Computed values

We ran r²SCAN on cubic SrMgNiH4 (P213, cubic) and found that its calculated minimum vertical gap between the valence and conduction bands is 2.20 eV.